Computed values

the aqueous cleavage of the Si-F bond of Si(OH)3-F by water (no further explicit waters, etchant at 1 mol/L, associative path) was studied in ωB97M-V/C-PCM//B3LYP-D4 (remark: this method missed its lab check; in ωB97M-V/SMD it lies below a neighboring minimum, so is no barrier from that side), where its ΔG$_{TS1}$ relative to the sum of the isolated reactants (Si–O bond making, T = 25 °C) equals 34.1 kJ mol⁻¹. Within r²SCAN-D4/SMD//B3LYP-D4, the aqueous cleavage of the Si-N bond of SiF3-N(SiH3)2 (a cluster model of silicon nitride) by F⁻ (6 further explicit waters, etchant at 1 mol/L, associative path) (remark: this method missed its lab check; no saddle was found, so a constrained structure stands in for it) is found to have a ΔG$_{TS1}$ relative to the sum of the isolated reactants (Si–F bond making, T = 25 °C) of 19.0 kJ mol⁻¹. Si-O hydrolysis at SiF$_2$-O in ring SiF$_2$O(SiH$_2$O) (model cluster of strained SiO$_2$), H$_3$PO$_4$-assisted, aqueous (3 extra explicit H2O, [etchant] = 1 M, associative pathway) was studied in ωB97M-V/SMD//B3LYP-D4 (remark: this method missed its lab check; no saddle was found, so a constrained structure stands in for it; in ωB97M-V/SMD it lies below a neighboring minimum, so is no barrier from that side), where its ΔG$_{TS1}$ relative to the sum of the isolated reactants (Si–O bond making, T = 25 °C) equals 26.8 kJ mol⁻¹. Within ωB97M-V/SMD//B3LYP-D4, Si–Ge scission of Si(OSiH$_3$)$_2$(GeH$_3$)–GeH$_3$ (cluster model, SiGe under native oxide) by F⁻ in aqueous solution (3 extra explicit H2O, [etchant] = 1 M, associative pathway) (remark: this method missed its lab check) is found to have a ΔG$_{TS1}$ relative to the sum of the isolated reactants (Si–F bond making, T = 25 °C) of 31.5 kJ mol⁻¹. the aqueous cleavage of the Hf-O bond of HfF3-OSi(OH)3 (a cluster model of a silicate of Hf) by HF (3 further explicit waters, etchant at 1 mol/L, a path on which the metal first binds the new group) was studied in LC-ωPBE-D3(BJ)/SMD//B3LYP-D4 (remark: this method missed its lab check; includes the metal's uptake of water; the metal may hold too few waters; forms with a further bridge, which can be much lower, were left out), where its ΔG$_{TS1}$ referenced to the separate reactants (Hf–F bond making and H transfer, T = 25 °C) equals -39.0 kJ mol⁻¹, its Gibbs free energy of the first intermediate (bond intact, new non-water ligand on the metal) relative to the separated reactants at 25 °C equals -75.6 kJ mol⁻¹, its ΔG of the second intermediate vs. separated reactants (bond intact, new ligand other than H2O on the metal, 25 °C) equals -86.3 kJ mol⁻¹ and its Gibbs energy ΔG of the Hf–O bond-breaking transition state TS3 at 25 °C referenced to infinitely separated reactants equals -60.6 kJ mol⁻¹. Within PBE0-D3(BJ)/SMD//B3LYP-D4, In–N bond cleavage in In(OH)F(H$_2$O)-NHIn(OH)$_2$(H$_2$O) (a cluster model of InN) by HCl in aqueous solution (3 additional explicit water molecules, 1 M preassociated etchant, incoming ligand binds to the metal first) (remark: this method missed its lab check; the vibrations don't confirm a saddle; includes the metal's uptake of water; the metal may hold too few waters; forms with a further bridge, which can be much lower, were left out) is found to have a ΔG$_{TS1}$ relative to the sum of the isolated reactants (In–Cl bond making, T = 25 °C) of -50.4 kJ mol⁻¹. the aqueous cleavage of the B-N bond of B(NH$_2$)(OH)-NHB(NH$_2$)$_2$ (a cluster model of boron nitride) by water (neat H₂O, associative path, 3 added explicit H₂O) was studied in LC-ωPBE-D3(BJ)/SMD//B3LYP-D4 (remark: this method missed its lab check; in ωB97M-V/SMD it lies below a neighboring minimum, so is no barrier from that side), where its ΔG$_{TS1}$ relative to the sum of the isolated reactants (B–O bond making, T = 25 °C) equals 78.3 kJ mol⁻¹ and its ΔG‡ for H transfer via TS3 measured from the separated reactants at 25 °C equals 21.2 kJ mol⁻¹. Within ωB97M-V/C-PCM//B3LYP-D4, the aqueous cleavage of the Si-H bond of Si-H on the dimer of a nine-atom cage cut from Si(100) and capped with H (a cluster model of silicon) by HF2⁻ with NH4⁺ (3 more waters included explicitly, 1 mol dm⁻³ etchant with its components already associated, proceeds associatively) (remark: this method missed its lab check; the vibrations don't confirm a saddle) is found to have a ΔG$_{TS1}$ vs. isolated reactants (Si–F bond making plus 2 H transfers, T = 25 °C) of 94.0 kJ mol⁻¹. Within r²SCAN-D4/SMD//B3LYP-D4, H$_3$O⁺-mediated acidic hydrolysis of the Si-H bond of Si(SiH$_3$)F$_2$-H in water (model of silicon) (3 extra explicit H2O, [etchant] = 1 M, associative pathway) (remark: this method missed its lab check; no saddle was found, so a constrained structure stands in for it; probably too high, as the hydronium must stay beside the bond) is found to have a ΔG$_{TS1}$ relative to the sum of the isolated reactants (Si–O bond making, T = 25 °C) of 53.1 kJ mol⁻¹. Within ωB97M-V/C-PCM//B3LYP-D4, the splitting of the Ge-Ge bond by aqueous F⁻ in the GeH$_2$(GeH$_3$)-GeH$_3$ cluster representing germanium (1 further explicit water, etchant at 1 mol/L, direct path with no adduct) (remark: this method missed its lab check; no saddle was found, so a constrained structure stands in for it; in ωB97M-V/SMD it lies below a neighboring minimum, so is no barrier from that side; with so few waters the separated reactants lie too high, so the etchant seems too reactive) is found to have a free energy of TS1 (forming Ge-F, breaking Ge-Ge) relative to isolated reactants at 25 °C of 94.4 kJ mol⁻¹. the oxidative attack of H$_2$O$_2$ on the Ga–P bond of the Ga(OH)$_2$(H$_2$O)–PH$_2$ cluster model of GaP in water (multistep oxidation in 1 M etchant with 3 extra explicit solvent waters) was studied in LC-ωPBE-D3(BJ)/SMD//B3LYP-D4 (remark: this method missed its lab check; includes the metal's uptake of water; the metal may hold too few waters), where its ΔG$_{TS1}$ vs. isolated reactants (Ga–O bond making plus 2 H transfers, T = 25 °C) equals 38.5 kJ mol⁻¹, its Gibbs free energy of the first intermediate (bond intact, new non-water ligand on the metal) relative to the separated reactants at 25 °C equals 7.5 kJ mol⁻¹, its ΔG(separated reactants → TS2) at 25 °C (H transfer) equals 60.1 kJ mol⁻¹, its ΔG of the second intermediate vs. separated reactants (bond intact, new ligand other than H2O on the metal, 25 °C) equals 21.2 kJ mol⁻¹ and its third-transition-state Gibbs energy measured from the separated reactants, for formation of the P-O bond, breaking of the Ga-P and O-O bonds and transfer of H, 25 °C equals 114.1 kJ mol⁻¹. the aqueous oxidation of the Si-H bond of SiH$_2$(NH$_2$)-H (a cluster model of hydrogen-rich nitride or polysilazane) by HO$_2$⁻ (multistep oxidation in 1 M etchant with 3 extra explicit solvent waters) was studied in r²SCAN-D4/SMD//B3LYP-D4 (remark: this method missed its lab check; no saddle was found, so a constrained structure stands in for it), where its ΔG$_{TS1}$ relative to the sum of the isolated reactants (Si–O bond making, T = 25 °C) equals 25.6 kJ mol⁻¹. the HF$_2$⁻-induced splitting of the Si–Si linkage in SiF$_3$-SiH$_3$ (a molecular model of silicon) in water with NH$_4$⁺ present (3 more waters included explicitly, 1 mol dm⁻³ etchant with its components already associated, proceeds associatively) was studied in LC-ωPBE-D3(BJ)/SMD//B3LYP-D4 (remark: this method missed its lab check), where its ΔG$_{TS1}$ referenced to the separate reactants (Si–F bond making and H transfer, T = 25 °C) equals 22.7 kJ mol⁻¹, its Gibbs energy change from the separated reactants to the first intermediate (adduct) at 25 °C equals -6.0 kJ mol⁻¹, its Gibbs energy change from the separated reactants to transition state 2 (formation of the Si–F bond accompanied by hydrogen transfer) at 25 °C equals 16.7 kJ mol⁻¹, its relative Gibbs energy of the adduct INT2 (25 °C, separated reactants as zero) equals 7.2 kJ mol⁻¹, its Gibbs energy of the third transition state relative to the separated reactants (Si-Si breaks and H transfer, 25 °C) equals 69.2 kJ/mol and its ΔG$_{PC}$ relative to isolated reactants (T = 25 °C) equals -140.9 kJ mol⁻¹. Within r²SCAN-D4/SMD//B3LYP-D4, H$_3$PO$_4$-facilitated water attack on cluster-modeled SiBN (SiF$_3$-NHBH$_2$) with Si-N bond rupture in an aqueous medium (3 extra explicit H2O, [etchant] = 1 M, associative pathway) (remark: this method missed its lab check; no saddle was found, so a constrained structure stands in for it) is found to have a ΔG$_{TS1}$ relative to the sum of the isolated reactants (Si–O bond making, T = 25 °C) of 42.6 kJ mol⁻¹. hydrolytic cleavage of the silicon–oxygen bond of the low-k organosilicate model compound Si(CH$_3$)$_2$(OH)-OH by H$_3$O⁺ in aqueous acid (3 extra explicit H2O, [etchant] = 1 M, associative pathway) was studied in LC-ωPBE-D3(BJ)/SMD//B3LYP-D4 (remark: this method missed its lab check; in ωB97M-V/SMD it lies below a neighboring minimum, so is no barrier from that side; probably too high, as the hydronium must stay beside the bond), where its ΔG$_{TS1}$ referenced to the separate reactants (Si–O bond making and H transfer, T = 25 °C) equals 76.8 kJ mol⁻¹ and its G$_{rel}$ of transition state 2 (H transfer and Si–O bond rupture, 25 °C, zero at the isolated reactants) equals 75.5 kJ mol⁻¹. the aqueous oxidation of the Si-Si bond of SiH-Si at a corner of a ten-atom cage cut from silicon and capped with H, as on a (111) face (a cluster model of silicon) by peracetic acid with HF (3 more explicit waters, c(etchant) = 1 mol/L, etchant preassembled, oxidation in multiple steps) was studied in ωB97M-V/C-PCM//B3LYP-D4 (remark: this method missed its lab check; in ωB97M-V/SMD it lies below a neighboring minimum, so is no barrier from that side), where its ΔG$_{TS1}$ referenced to the separate reactants (Si–O bond making and H transfer, T = 25 °C) equals 115.8 kJ mol⁻¹.